ωB97M(2)//PBE0-D3(BJ) predicts that the gas-phase reaction NbOI3 → NbOI2 + I (remark: not checked against measurements) has a BDE at 298 K of 298.1 kJ/mol. rev-vdW-DF2 gives Mg in place of one Al atom 4.9 Å below the Al/Sc-terminated Al3Sc(111) surface a Δz of Mg from the topmost clean-surface atoms (positive outward) of -4.90 Å, a Mg offset from the lattice site of 0.03 Å, a Mg–Al NN distance of 2.90 Å, a Mg–Sc NN distance of 2.94 Å, a q_Bader(Mg) of 1.33 e and a maximum relaxation distance of any host atom of 0.10 Å. ωB97M-V//ωB97X-D3(BJ) gives the SiClBr2 + Cl⁻ channel of DEA to gaseous SiCl2Br2 (remark: not checked against measurements) a thermodynamic threshold (T = 0 K) of 1.03 eV. HISS + transition-state theory with a kT/h prefactor predicts that normal In-O bond near the interface of a-Al2O3 on a-InGaZnO4 (3.3 Å into the amorphous InGaZnO4 from interface 2, total charge 0, reaction: In-O + H2 → In-H + H-O) (remark: one path at one site in one model; may include a change elsewhere in the stack; the products have a lower arrangement; not checked against measurements) has a log10 of the ZPE-corrected reverse rate constant in s⁻¹ at 125 °C of 9.0 and a log10 of the ZPE-corrected reverse rate constant in s⁻¹ at 400 °C of 10.8. transition-state theory on r2SCAN+rVV10 predicts that tetrakis(dimethylamido)hafnium adsorbed on a full inhibitor layer of pyridine (bound by pyridine → C5H4N* + ½ H2; 4.7 per nm²) on clean Cu(111) surface (A = 1.48 nm² per cell) (remark: not checked against measurements; with estimated vibrations) has a 150 °C rate constant for desorption as the intact molecule, as log10(k/s⁻¹) of 12.7. ωB97M-V//ωB97X-D3(BJ) gives gaseous PdO(OH)⁺ (triplet, cation of: hydroxooxopalladium) (remark: spin-contaminated) a ΔE_elec (quintet − triplet) of 0.17 eV. DFT (r2SCAN) predicts that an O atom (bonded to 1 In, 1 Ga and 2 Zn; 3.80 Å from the defect) at interstitial H (charge +1; as a hydroxyl; nearest metals Zn at 2.3 Å, In at 2.5 Å, Zn at 2.6 Å, Ga at 2.6 Å and Zn at 2.8 Å) in amorphous InGaZnO4 (remark: such values missed their lab check; a learned potential made the glass) has a ¹⁷O quadrupolar coupling constant C_Q of 1.42 MHz and an EFG asymmetry parameter η of 0.70. r2SCAN on r2SCAN+rVV10 geometries predicts that an N atom (bonded to 3 Ir of the surface) of adsorbed atomic N on Ir(111) surface with a 1/4 ML (2×2) oxygen overlayer in fcc hollow sites (surface coverage 0.98 nm⁻²) has a N Bader charge (ground state) of -0.66 e, a QTAIM charge of N in the presence of the core hole, including the hole's charge of -0.79 e and a Bader electron gain ΔN of the adsorbate in response to core ionization (overestimates the transferred charge) of 1.13. LDA on r2SCAN+rVV10 geometries predicts that the 180° domain wall on the (10-10) plane in wurtzite GaP (IDB* zigzag inversion domain boundary, +3% biaxial strain perpendicular to the c axis) (remark: not checked against measurements) has a domain wall energy density of 201.1 mJ/m² and a barrier to domain-wall propagation by one step, whole wall moving together of 451.0 mJ/m². RPBE on r2SCAN+rVV10 geometries predicts that one Ru atom on free-standing monolayer 1T-TiS2 with one S vacancy in the upper face (remark: the same calculation in r2SCAN+rVV10 missed its lab check) has a saddle-point energy for permeation relative to the free atom of -2.92 eV and a transition-state energy for passing through the sheet, relative to an adatom on the pristine sheet of 1.49 eV. r2SCAN+rVV10 with PBEsol's Born charges and ε∞ predicts that rutile-structured TiO2 with 2 lanthanum substituted for titanium and 1 missing oxygen atom per 8 formula units (minimum-energy arrangement among those tried, (001) film, biaxial in-plane strain = 0%, P1, ideal rutile coordinate system with a ≤ b, monodomain, strain clamped, T = 0 K) (remark: this method missed its lab check; the rutile cell is partly reconstructed; undoped rutile TiO2 comes out much too soft) has a smallest principal value of the zero-frequency dielectric tensor of 13.7, an intermediate principal value of the static permittivity tensor of 25.6 and a max. principal static k-value of 32.0. r2SCAN+rVV10 gives AsH3 adsorbed on Si0.5Ge0.5(100)-(2×1):Cl (1 Cl per dimer atom) (A = 1.22 nm² per cell) (remark: not checked against measurements; one random arrangement of the alloy) a ΔE_ads for the molecularly adsorbed state (negative = stable) of -0.16 eV. rev-vdW-DF2 gives Al(EtCp) adsorbed on Al-terminated RuAl(100) (remark: this method missed its lab check) an adsorption energy (negative values indicate binding) of -0.99 eV and a formation energy (reference species: Al(s), CH4(g), H2(g)) of 6.86 eV. RPBE//rev-vdW-DF2 gives Cu4O3 in Fddd (remark: not checked against measurements; open d shells are described poorly without a U) a ΔE_f of -0.4 eV atom⁻¹. r2SCAN+rVV10 predicts that Mg-doped orthorhombic Pbcn Hf0.5Zr0.5O2 with 3.12% of cation sites doped and charge-compensating O vacancies on 1.56% of O sites (no applied stress, one SQS realization with cell contents Zr16Hf15MgO63) has an ECN of Mg of 4.9, a mean bond length of magnesium atoms of 2.037 Å, an ECN of Hf of 5.7, a mean bond length of hafnium atoms of 2.078 Å, an ECN of Zr of 5.7 and a mean bond length of zirconium atoms of 2.092 Å. binary-encounter-Bethe (BEB) theory on Hartree-Fock orbitals with an ωB97M-V threshold gives gaseous In(NH2)2 (name: diamidoindium) (remark: not checked against measurements) an electron-impact TICS at 8 eV of 0.0390 Å², an electron-impact TICS at 10 eV of 0.328 Å², an electron-impact TICS at 12 eV of 0.934 Å², an electron-impact TICS at 15 eV of 2.01 Å², an electron-impact TICS at 20 eV of 3.89 Å² and an electron-impact TICS at 30 eV of 6.42 Å². rev-vdW-DF2//r2SCAN+rVV10 predicts that the etch step (*O)3Si(CH3) + HF(g) + NH3(g) → (*O)3SiF + CH4(g) + NH3(g) (HF replacing CH3, with NH3 as the proton's relay) on amorphous SiO2 with 4.1 Si-CH3 per nm² (at the Si that starts bonded to O at 1.61, O at 1.64, O at 1.66 and C at 1.84 Å, whose 1.84 Å bond breaks, 1.45 nm² cell) (remark: not checked against measurements; may include the release of crowding strain; one patch of a glass that a learned potential made; one site of one small amorphous model) has a relative energy of the separated products (separated reactants = 0) of -1.55 eV, a final-state energy relative to the separated reactants (products still adsorbed) of -1.85 eV and a total desorption energy of the two gaseous products of 0.30 eV. HSE06 on r2SCAN geometries gives an O atom (bonded to 3 In and 1 Zn; 3.16 Å from the defect) at interstitial H (charge -1; as H on metal; nearest metals In at 1.9 Å, In at 2.3 Å, Zn at 2.6 Å, Zn at 2.9 Å and In at 3.2 Å) in amorphous InZnO_x (In/Zn = 5/1) (remark: such values missed their lab check; a learned potential made the glass; usually not the lowest form at this charge) a ¹⁷O quadrupolar coupling constant C_Q of 1.59 MHz. DFT (r2SCAN) predicts that the Si-terminated fluorite CoSi2(111) / B20 CoSi(001) junction (from bottom to top, interface supercell of 5:3 surface cells, strain no more than 2.5%, close-packed rows 7° off those of the crystal before) (remark: an idealized interface) has an interlayer spacing (between the lower CoSi2 and the upper CoSi) of 2.09 Å, a shortest Si-Si distance (between the lower CoSi2 and the upper CoSi) of 2.42 Å, a d_min(Si–Co) between the lower CoSi2 and the upper CoSi of 2.15 Å, a d_min(Co–Si) between the lower CoSi2 and the upper CoSi of 2.35 Å and a shortest Co-Co distance (between the lower CoSi2 and the upper CoSi) of 2.56 Å. transition-state theory on r2SCAN+rVV10 gives the reaction O-H* + Ru(EtCp)2 → O-Ru(EtCp)* + EtCpH (Ru(EtCp)2 = bis(ethylcyclopentadienyl)ruthenium) at a full inhibitor layer of (dimethylamino)trimethylsilane (bound by SiMe3(NMe2) + H* → SiC3H9* + C2H7N; 2.0 per nm²) on β-Si3N4(0001) with 6.0 OH and 6.0 NH per nm² (1.50 nm² cell, gas at 10 Pa) (remark: not checked against measurements; an unconfirmed saddle; the slab has a lower form; with estimated vibrations) a log10 of the net rate per site in s⁻¹ at 150 °C, ignoring competing reactions of -34.8, a log10 of the net rate per site in s⁻¹ at 250 °C, ignoring competing reactions of -28.4 and a log10 of the net rate per site in s⁻¹ at 350 °C, ignoring competing reactions of -24.0. rev-vdW-DF2//r2SCAN+rVV10 gives the reaction SiH3* → SiH2* + H* (further dissociation; following SiH4 → SiH3* + H*; the grafted Si is bonded to three W of the surface) on W(110) clean surface (A = 1.13 nm² per surface cell) (remark: not checked against measurements) an E_act of 0.04 eV and an activation energy of the reverse reaction of 0.41 eV. rev-vdW-DF2 predicts that the loss of the N(CH3)2 ligand from Mo(N(CH3)2)* to give Mo* + N(CH3)2* on the Si termination of Mo5Si3(110) (remark: this method missed its lab check) has a forward activation barrier from the adsorbed reactant of 1.36 eV. r2SCAN+rVV10 predicts that the noncentrosymmetric orthorhombic Pca2₁ polymorph of ZrO2 ((111) film at 0% in-plane biaxial strain, single-domain switching, polar and nonpolar (spacer) layers trading places) has an anion switching displacement relative to the cations (mean) of 0.577 Å and a Z* of an anion averaged over its travel of -1.97 e. harmonic transition-state theory on RPBE//rev-vdW-DF2 gives the reaction C6H6* → cyclo[CCHCHCHCHCH]* + H* on Si-terminated tetragonal WSi2(112) (remark: the reactant is unbound in this method, so this means little) a log10 k_fwd (s⁻¹) at 200 °C of 5.8, a log10 k_fwd (s⁻¹) at 300 °C of 7.3 and a log10 k_fwd (s⁻¹) at 400 °C of 8.4.